Simulation summary

compound & space group & theory & result \\
\hline
Na2FeU2(C2O4)6·4H2O & P-1, no. 2 & DFT-HSE06 & magnitude of the largest Fe magnetic moment within atomic spheres 3.54 μ_B; magnitude of the largest U magnetic moment within atomic spheres 1.74 μ_B \\
C19H17N3 & P-1 & r2SCAN+rVV10 & distance to the convex hull 216 meV atom⁻¹; cohesive energy 5.11 eV/atom; calculated density 1.34 g/cm^3 \\
CrMo$_8$ & I4/mmm & DFT-r2SCAN & nearest-neighbour Mo–Cr distance 2.69 Å; NN Mo–Mo separation 2.70 Å \\
CdB5O7F3 & Cmc21 & r2SCAN shifted to the HSE06 gap & index of refraction for a-polarized light (589 nm) 1.60; refractive index for 589 nm light polarised parallel to the b-axis 1.54; n$_c$(589 nm) 1.58 \\
NpH$_3$ & Cmc2$_1$ & DFT-r2SCAN & electron effective mass along c 0.81 m_0; electron effective mass along b 1.8 m_0; electron effective mass along the a axis 3.0 m_0 \\
Er3Ni6Ga2 & Im-3m & DFT-r2SCAN & real part of the dielectric function at 633 nm -15; ε$_2$ at 633 nm 29 \\
Sr$_5$Si$_7$ & P$\bar{6}$2m & DFT-r2SCAN & volume-specific absorption cross-section σ$_{abs}$/V of a small sphere in H₂O (400–700 nm) 11 μm²/μm³; volume-specific absorption cross-section σ$_{abs}$/V of a small sphere in H₂O (700–1350 nm) 7.2 μm²/μm³ \\
Ni$_6$Sc$_3$Ge$_2$ & Im$\bar{3}$m & DFT-r2SCAN & interband ε$_2$ at 3 eV 11; interband ε$_2$ at 5 eV 6.7 \\